{"compound": "LiHf2N3", "space_group": "Cmcm", "method": "G0W0@r²SCAN", "least direct gap by G0W0 from r2SCAN [eV]": 1.66, "excess of the least direct gap over the band gap by G0W0 from r2SCAN [eV]": 0.00}
{"compound": "SrTeO3", "space_group": "R3m", "method": "G0W0@r²SCAN", "least direct gap by G0W0 from r2SCAN [eV]": 3.02, "excess of the least direct gap over the band gap by G0W0 from r2SCAN [eV]": 0.00}
{"compound": "Cs2CdSn", "space_group": "Cmcm, no. 63", "system": "start: r²SCAN", "method": "G0W0@r²SCAN", "least direct gap by G0W0 from r2SCAN [eV]": 0.82, "excess of the least direct gap over the band gap by G0W0 from r2SCAN [eV]": 0.00}
{"compound": "LaSeS", "space_group": "C2/m, no. 12", "system": "start: r²SCAN", "method": "G0W0@r²SCAN", "least direct gap by G0W0 from r2SCAN [eV]": 2.91, "excess of the least direct gap over the band gap by G0W0 from r2SCAN [eV]": 0.25}